interfacial Pt occupying the Ti site in the C54-TiSi$_{2}$(010)/Si(001) contact (2D concentration of 1.35×10¹⁴ atoms per cm²) was studied in r²SCAN (remark: another sort of site lies lower; the contact is strongly strained; an idealized interface; this method failed its lab check), where its energy change on moving the dopant from bulk C54-phase TiSi$_{2}$ to the interface equals -0.97 eV.
B replacing Al, Ga or In at the interface of In$_{0.5}$Al$_{0.5}$P grown on (001) In$_{0.5}$Ga$_{0.5}$P (2D concentration of 1.55×10¹⁴ atoms per cm²) was studied in r²SCAN, where its impurity segregation energy (interface minus bulk In$_{0.5}$Ga$_{0.5}$P) equals -0.01 eV, its impurity segregation energy (interface minus bulk In$_{0.5}$Al$_{0.5}$P) equals -0.09 eV, its impurity transfer energy from bulk In$_{0.5}$Ga$_{0.5}$P to bulk In$_{0.5}$Al$_{0.5}$P equals 0.09 eV and its change in the band discontinuities ΔE$_{v}$ and ΔE$_{c}$ (In$_{0.5}$Al$_{0.5}$P minus In$_{0.5}$Ga$_{0.5}$P) equals -0.01 eV.
Within r²SCAN, Sb segregated at the SiO$_{2}$/Si(110) interface on the Si site, abrupt interface model (2D concentration of 0.8×10¹⁴ atoms per cm²) (remark: a nearly equal site gives another shift; an idealized interface; this method failed its lab check) is found to have a dopant segregation energy (interface minus Si bulk) of 0.02 eV.
Within r²SCAN, P substituting for Ge or Si at the NiSi$_{0.5}$Ge$_{0.5}$(010)/Si$_{0.5}$Ge$_{0.5}$(001) interface (2D concentration of 0.81×10¹⁴ atoms per cm²) (remark: the reference site may not be converged; an idealized interface; this method failed its lab check) is found to have an impurity segregation energy (interface minus bulk Si$_{0.5}$Ge$_{0.5}$) of -0.99 eV and an impurity segregation energy (interface minus bulk NiSi$_{0.5}$Ge$_{0.5}$) of -0.35 eV.
Within r²SCAN, NiAl(001)/GaAs(001) interface with Te substituted for As (2D concentration of 0.78×10¹⁴ atoms per cm²) (remark: the reference site may not be converged; an idealized interface; this method failed its lab check on Si and Ge) is found to have an impurity segregation energy (interface minus bulk GaAs) of -0.90 eV.
Within r²SCAN, C54-TiSi$_{2}$(010) on Si(001) with an chlorine interstitial at the interface (2D concentration of 0.67×10¹⁴ atoms per cm²) (remark: another sort of site lies lower; the contact is strongly strained; an idealized interface; this method failed its lab check) is found to have a dopant segregation energy (interface minus Si bulk) of -2.06 eV and an energy change on moving the dopant from bulk C54-phase TiSi$_{2}$ to the interface of -2.87 eV.
interfacial Ni impurity on an titanium lattice site, TiC(111) on 4H-SiC(0001) (2D concentration of 3.05×10¹⁴ atoms per cm²) was studied in HSE (remark: a lone dopant may differ; an idealized interface; the same calculation in r2SCAN failed its lab check on Si and Ge), where its impurity segregation energy (interface minus bulk TiC) equals -2.09 eV and its ΔΦ$_{Bn}$ (doped − undoped) equals -0.22 eV.
Within r²SCAN, Ga_Ge or Ga_Si at the Ge/Si$_{0.25}$Ge$_{0.75}$(001) heterointerface (2D concentration of 0.79×10¹⁴ atoms per cm²) (remark: the alloy is an ordered stand-in) is found to have an impurity segregation energy (interface minus bulk Si$_{0.25}$Ge$_{0.75}$) of -0.10 eV and a dopant segregation energy (interface minus Ge bulk) of 0.03 eV.
B substituting for Ge at the interface between GeO$_{2}$ and the Ge(111) substrate (2D concentration of 1.79×10¹⁴ atoms per cm²) was studied in HSE (remark: an idealized interface; this method failed its lab check), where its dopant segregation energy (interface minus Ge bulk) equals -1.81 eV.
Sc replacing Al, Ga or In at the interface of In$_{0.5}$Al$_{0.5}$P grown on (001) In$_{0.5}$Ga$_{0.5}$P (2D concentration of 0.78×10¹⁴ atoms per cm²) was studied in r²SCAN, where its impurity segregation energy (interface minus bulk In$_{0.5}$Ga$_{0.5}$P) equals -0.02 eV, its impurity segregation energy (interface minus bulk In$_{0.5}$Al$_{0.5}$P) equals -0.04 eV and its change in the band discontinuities ΔE$_{v}$ and ΔE$_{c}$ (In$_{0.5}$Al$_{0.5}$P minus In$_{0.5}$Ga$_{0.5}$P) equals 0.01 eV.
B substituting for Si at the TiSi(001)/Si(111) interface (2D concentration of 1.95×10¹⁴ atoms per cm²) was studied in HSE (remark: another sort of site lies lower; the contact is strongly strained; the reference site may not be converged; a lone dopant may differ; an idealized interface; the same calculation in r2SCAN failed its lab check), where its dopant segregation energy (interface minus Si bulk) equals -0.87 eV, its impurity segregation energy (interface minus bulk TiSi) equals -0.74 eV and its partition energy in TiSi relative to Si equals -0.13 eV.
Within r²SCAN, Pb substituting for Ge at the interface between GaAs and the Ge(001) substrate (2D concentration of 0.78×10¹⁴ atoms per cm²) is found to have a dopant segregation energy (interface minus Ge bulk) of -0.24 eV and a change in ΔE$_{v}$ and ΔE$_{c}$ (GaAs − Ge) of 0.03 eV.
N substituting for Ge or Si at the SiO$_{2}$/Si$_{0.5}$Ge$_{0.5}$(001) interface (2D concentration of 1.62×10¹⁴ atoms per cm²) was studied in r²SCAN (remark: another sort of site lies lower; a lone dopant may differ; an idealized interface; this method failed its lab check), where its impurity segregation energy (interface minus bulk Si$_{0.5}$Ge$_{0.5}$) equals -1.53 eV and its ΔV$_{dopant}$ (electron energy, SiO$_{2}$ − Si$_{0.5}$Ge$_{0.5}$) equals -0.07 eV.
Within r²SCAN, In segregated at the SiO$_{2}$/Si(111) interface on the Si site, abrupt interface model (2D concentration of 0.49×10¹⁴ atoms per cm²) (remark: an idealized interface; this method failed its lab check) is found to have a dopant segregation energy (interface minus Si bulk) of -0.48 eV.
Within HSE, C_Si at the C54-TiSi$_{2}$(010)/Si(001) interface (2D concentration of 1.35×10¹⁴ atoms per cm²) (remark: another sort of site lies lower; the contact is strongly strained; an idealized interface; the same calculation in r2SCAN failed its lab check) is found to have a dopant segregation energy (interface minus Si bulk) of -1.09 eV, an energy change on moving the dopant from bulk C54-phase TiSi$_{2}$ to the interface of -3.25 eV and a partition energy between C54-TiSi$_{2}$ and Si (E in C54-TiSi$_{2}$ minus E in Si) of 2.16 eV.
Pt in place of Ni at the interface of NiSi(010) on Si(001) (1.69×10¹⁴ per cm²) was studied in r²SCAN (remark: an idealized interface; this method failed its lab check), where its impurity segregation energy (interface minus bulk NiSi) equals -0.53 eV and its ΔΦ$_{Bn}$ (doped − undoped) equals -0.02 eV.